{"formula": "SiGeS3Se", "sg": "P1", "xc": "r2SCAN+D3(BJ)", "average volume per atom [Å³ per atom]": 26}
{"formula": "PdAuIn2", "sg": "P-3m1", "xc": "DFT (PBEsol)", "single-crystal elastic constant C13 [GPa]": 78.35, "single-crystal elastic constant C33 [GPa]": 194.3, "single-crystal elastic constant C44 [GPa]": 38.18, "Hill-averaged Poisson ratio": 0.426}